Calculated properties

tetragonal Pt2Pd3Cu (space group P4/mmm)
functional: PET-OMat-S (machine-learned potential)
bulk modulus B: 189 GPa

orthorhombic Ge4SeTe3 (space group Pmc21), +1.5% equibiaxial strain in (001)
functional: rev-vdW-DF2
volume: 27.3 Å³ per atom

tetragonal Mg4AgAl3 (space group P4/mmm)
functional: r²SCAN
bulk modulus B: 62 GPa

tetragonal Na2MgH4 (space group I4/mmm)
functional: LDA
remark: doubtful
electron effective mass m*: 0.57 m₀

trigonal Ga3Al3As2Sb4 (space group P3m1)
functional: PBEsol
volume: 27.0 Å³ per atom

orthorhombic Mg2CdS2Te (space group Cmc21), +3% equibiaxial strain in (001)
functional: PET-OMAD-S+D3(BJ) (machine-learned potential)
volume: 26.0 Å³ per atom

orthorhombic WTeO6 (space group Cmmm)
functional: r²SCAN
volume: 14.6 Å³ per atom

orthorhombic FePt3 (space group Cmcm)
functional: PBEsol+DMFT
remark: not the ground state
theoretical band gap: 0.00 eV

rock-salt CdTe (space group Fm-3m), +0.75% equibiaxial strain in (111)
functional: PBEsol
density of states N(E) averaged over approximately E_F ± 0.2 eV: 0.461 states/eV per atom
average band velocity magnitude at E_F: 5.941 10⁵ m/s
energy relative to the unstrained structure: 0.541 meV/atom
average in-plane stress (tensile positive): 0.525 GPa

γ-MnS (space group P63mc), at 3 GPa
functional: PBEsol
remark: not the ground state
M_orb for the most magnetic atomic species: 0.010 μB

cubic Zn4N (space group Pm-3m)
functional: PET-OMAD-S (machine-learned potential)
Voigt–Reuss–Hill shear modulus: 17.26 GPa
modulus of elasticity (Hill average): 48.93 GPa
second-order elastic constant C11: 119.5 GPa
second-order elastic constant C12: 88.36 GPa
second-order elastic constant C44: 18.50 GPa
ν (Hill average): 0.417

La2Ni4GaAl3 (space group P-4m2), on the lattice of La2Pt4GaAl3
functional: PBEsol
average nearest-neighbor distance ⟨d_NN⟩: 2.655 angstrom
average Ni-site bond length (first coordination sphere): 2.510 angstrom

trigonal Mn3Fe2Pd (space group P3m1)
functional: PET-OMat-S (machine-learned potential)
remark: not the ground state; without LO-TO splitting
ω_max(Γ): 254 cm⁻¹

triclinic Pb3HgS4 (space group P1)
functional: r²SCAN
remark: doubtful
orientationally averaged effective hole mass (harmonic average): 0.235 m₀

Sc2Se3 (space group Fddd), +1.5% uniaxial strain along [001]
functional: BEEF-vdW
orientationally averaged effective hole mass (harmonic average): 0.370 m₀
energy relative to the unstrained structure: 1.344 meV/atom
uniaxial stress σ (positive in tension): 1.191 GPa

monoclinic Be2Si2P3Bi (space group C2)
functional: SCAN+rVV10
volume: 18.6 Å³ per atom

triclinic C26H12S8 (space group P-1)
functional: DD-r2SCANH
theoretical band gap: 2.75 eV

monoclinic ScHf2VC4 (space group P2/m)
functional: PET-OMAD-S (machine-learned potential)
formation energy: -0.70 eV atom⁻¹

tetragonal Al4Ni3Ag (space group P-4m2)
functional: MACE-MPA-0 (machine-learned potential)
Voigt–Reuss–Hill shear modulus: 48.46 GPa
modulus of elasticity (Hill average): 129.1 GPa
second-order elastic constant C11: 166.0 GPa
second-order elastic constant C12: 130.0 GPa
second-order elastic constant C13: 98.55 GPa
second-order elastic constant C33: 170.8 GPa

TiMnRuAl (space group F-43m), spins parallel
functional: mBEEF
net spin moment: 0.54 μB per atom

Li2GaMnSe4 (space group P2/m), spins alternating (100) planes
functional: LDA
remark: doubtful: it includes the strain energy of another functional's geometry
ΔE vs. FM start: 94.19 meV per Mn atom

tetragonal FePd8 (space group I4/mmm), non-spin-polarized
functional: MS1
density of states N(E) averaged over approximately E_F ± 0.4 eV: 1.471 states/eV per atom

triclinic C2Cl16Si6 (space group P-1), at 1.5 GPa
functional: r2SCAN+D3(BJ)
lattice constant a: 8.222 angstrom
length of lattice vector b: 8.626 angstrom
cell parameter along the c axis: 8.775 angstrom
mass per unit volume: 2.361 g/cm3
average nearest-neighbor distance ⟨d_NN⟩: 1.981 angstrom
shortest Cl–neighbor distance in the first coordination shell: 2.014 angstrom

rhombohedral HgMg4Se2Te3 (space group R3m), -0.8% [11-20] uniaxial strain
functional: GW (G0W0 from r2SCAN)
theoretical band gap: 1.79 eV